Computed values

* ZrNiCuAl (#187): EAM (force field) lowest Γ-point phonon frequency excluding acoustic modes (imaginary reported as negative) 88.94 cm^-1
* TaW2MoP4 (#187): PET-OMat-S (machine-learned potential) c44 179.4 GPa, Poisson's ratio (Voigt–Reuss–Hill average) 0.232, longitudinal sound velocity vl (polycrystalline) 6.138 km s⁻¹, isotropic aggregate VS 3.624 km s⁻¹, θD from elastic constants 485.9 K
* SnC2N2O2 (#2): rVV10 lowest Γ-point phonon frequency excluding acoustic modes (imaginary reported as negative) 38.58 cm^-1
* Mg3CdSSeTe2 (#8), at 4 GPa: r2SCAN lowest Γ-point phonon frequency excluding acoustic modes (imaginary reported as negative) 49.37 cm^-1, one-third of the trace of the high-frequency dielectric tensor 5.079, zero-frequency electronic refractive index (directional average) 2.254
* PtAg2Cu (#65): PET-OMat-S (machine-learned potential) isotropic shear modulus μ (Hill approximation) 38.77 GPa, VRH-averaged elastic modulus E 106.1 GPa, Poisson's ratio (Voigt–Reuss–Hill average) 0.368, longitudinal sound velocity vl (polycrystalline) 3.860 km s⁻¹, isotropic aggregate VS 1.762 km s⁻¹, θD from elastic constants 235.8 K
* MgZn4Se3Te2 (#160), +2% biaxial strain in the (0001) plane: rev-vdW-DF2 calculated lowest direct band-gap energy E_dir 0.515 eV
* Ti3AlN2 (P63/mmc): r²SCAN+D3(BJ) cell volume per atom 11.7 Å3/atom
* FeIrRhGe (#216): PBEsol electronic density of states near the Fermi level (within about 0.2 eV) 1.318 states/eV per atom, average vF 1.828 10⁵ m/s, spin polarisation in the vicinity of the Fermi level -71.55 %, max. atomic spin moment ms 2.950 μB